First-principles data

Task: estimate the HSE06 (relaxed in HSE06) result for F on O's site in amorphous Ga2O3 (mean over sites) (remark: a learned potential made the glass; not checked against measurements; a lower hop is often missed; one hop doesn't show how mobile it is).
Answer: minimum F jump barrier, charge state +1 1.39 eV

Task: estimate the DFT-HSE06 result for Cl_i in a-In-Ga-Zn-O (In:Ga:Zn = 1:1:2) (averaged over sites) (remark: a learned potential made the glass; not checked against measurements; a lower hop is often missed; one hop doesn't show how mobile it is).
Answer: minimum Cl jump barrier, charge state -1 1.52 eV

Task: estimate the DD-PBE0 result for amorphous gallium tin oxide (Ga:Sn = 1:1 in atomic ratio) with interstitial hydrogen (averaged over sites) (remark: a learned potential made the glass; not checked against measurements; in r2SCAN it would probably ionise first at some sites).
Answer: lowest E_m for one H jump from metal to metal, charge -1 1.19 eV

Task: estimate the DD-PBE0 result for an interstitially incorporated N₂ molecule in underdense amorphous InGaZnO₄ (density 5.24 g cm⁻³) (mean over near-void sites) (remark: a learned potential made the glass; not checked against measurements; a lower hop is often missed; one hop doesn't show how mobile it is; the sites that gave a value needn't be typical).
Answer: minimum energy barrier for one N₂ hop to another site at charge 0 1.83 eV

Task: estimate the DFT-HSE06 result for amorphous indium aluminum oxide (In:Al = 2:1 in atomic ratio) with interstitial hydrogen (averaged over sites) (remark: a learned potential made the glass; not checked against measurements; only 6 of 12 sites gave a value; in r2SCAN it would probably ionise first at most sites; a larger cell would probably lower r2SCAN's barrier at some sites).
Answer: lowest single-hop barrier from metal-bound H to hydroxyl, charge state -1 1.07 eV

Task: estimate the DFT-r2SCAN result for H_O in a-InGeO (In:Ge = 5:1) (averaged over sites) (remark: a learned potential made the glass; not checked against measurements; in r2SCAN it would probably ionise first at some sites).
Answer: lowest E_m for one H jump from metal to metal, charge +1 1.44 eV and lowest single-hop barrier from metal-bound H to hydroxyl, charge state +1 1.05 eV

Task: estimate the DFT-HSE06 result for amorphous gallium zinc oxide (Ga:Zn = 1:1 in atomic ratio) with interstitial hydrogen (average of 9 sites where the hydroxyl oxygen has 1 Ga and 2 Zn neighbors) (remark: a learned potential made the glass; not checked against measurements).
Answer: lowest single-hop barrier, charge +1, proton hopping to another O 0.62 eV

Task: estimate the DD-PBE0 result for V_O in a-In-Ga-Mg-O (In:Ga:Mg = 1:1:1) (averaged over sites) (remark: a learned potential made the glass; not checked against measurements; in r2SCAN it would probably ionise first at most sites; a larger cell would probably lower r2SCAN's barrier at most sites).
Answer: lowest vacancy hopping barrier for a single hop in the 0 charge state 1.85 eV